DFT results

ordered Hf0.75Zr0.25N (R-3m, #166); anisotropic Eliashberg theory in r2SCAN; anisotropic Eliashberg Tc (r2SCAN) 12.8 K
WLuN2 (Pnma, #62), (010) surface; r2SCAN+rVV10; surface energy γ 2.79 J m⁻²
Rh3NdH6 (Cm, #8), (100) surface; r2SCAN meta-GGA; surface energy γ 0.72 J m⁻²
ordered Ge0.125Si0.875 (P-43m, #215); G0W0 with spin-orbit coupling; theoretical Eg 1.09 eV
4H-GaSe; r2SCAN+D4; ρ 5.00 g/cm3; decomposition energy ΔEd (compound minus competing phases) -92 meV/atom; vs experimental value: GaSe (phase not stated): density 5.03 g/cm³ (298 K)
Ag2GeS3 (Cmc21, #36); AMSET without the carriers' screening of phonons (r2SCAN's bands fitted to HSE06's, with spin-orbit coupling); μh (AMSET, 600 K) 7 cm²/Vs; maximum p-type power factor at 600 K from AMSET 5.9 μW/(cm K²); S (AMSET, p = 10¹⁹ cm⁻³, T = 600 K) 438 uV/K; p-type zT_max at 600 K for an assumed κ_lat 0.29; AMSET hole mobility along the second-best axis at 600 K 6 cm²/Vs; Fröhlich scattering rate for holes in the pristine material at 600 K 185.6 per ps
NdNa3Br6 (R-3, #148); HSE06 hybrid DFT (remark: 4f levels left out); theoretical Eg^dir 5.60 eV
Y3LaS6 (P21/m, #11); r2SCAN+rVV10; maximum directional lattice thermal conductivity at 300 K from the Boltzmann transport equation with r2SCAN 5.13 W m⁻¹ K⁻¹
ordered Mg0.5Hg0.25Cd0.25Se (I-42m, #121); r2SCAN+rVV10; shear modulus G 15 GPa; Young's modulus (Y) 41 GPa
ZnAl2O4 spinel (Fd-3m); HSE06 hybrid DFT; ε_inf 3.14; lowest zone-centre optical mode frequency 196 cm-1; highest zone-centre phonon wavenumber with the longitudinal-optical (LO) correction 837 cm-1
Ta2ZrC (Cmmm, #65); r2SCAN meta-GGA; E_f -0.48 eV per atom
AlGaO3 (Pna21, #33); r2SCAN+rVV10; total magnetic moment per atom 0.00 μB/atom
AuPd2Hf2 (Cmcm, #63); r2SCAN meta-GGA; bulk modulus 163 GPa
Nb2Te9 (P-1, #2); r2SCAN+rVV10; maximum directional lattice thermal conductivity at 300 K from the Boltzmann transport equation with r2SCAN 1.58 W m⁻¹ K⁻¹
AlNi2Sc6 (Immm, #71); r2SCAN meta-GGA; ρ(300 K) 237.6 μΩ·cm
baddeleyite-type NbON (P21/c, #14); HSE06 hybrid DFT; largest principal value of the lattice thermal conductivity tensor at 300 K (HSE06, phonon BTE) 21.20 W m⁻¹ K⁻¹
double perovskite RuGdSr2O6, (010) surface; r2SCAN meta-GGA; surface energy γ 1.24 J m⁻²
Sn2Te2Se (R-3m, #166); r2SCAN+rVV10; total magnetic moment per atom 0.00 μB/atom
ZrSi2O6 (C2/c, #15); r2SCAN meta-GGA; E_f -3.23 eV per atom
Ti2GeC MAX phase; isotropic Eliashberg theory in r2SCAN; superconducting critical temperature Tc (isotropic Migdal–Eliashberg, r2SCAN, with any spin–orbit coupling correction) 0.2 K
DySiO (R-3m, #166); HSE06 hybrid DFT (remark: 4f levels left out); theoretical Eg^dir 1.59 eV
Sc2TiO5 (Cmc21), (100) surface; r2SCAN meta-GGA; surface energy γ 0.99 J m⁻²
ordered Sr0.2Ca0.8O (C2/m, #12); r2SCAN meta-GGA; ρ 3.77 g/cm3; decomposition energy ΔEd (compound minus competing phases) 20 meV/atom; cohesive energy per atom 5.58 eV per atom
ordered BeSn0.5Si0.5Sb2 (I-4, #82); strained cells' stresses (r2SCAN); P-wave modulus (AMSET input) 108 GPa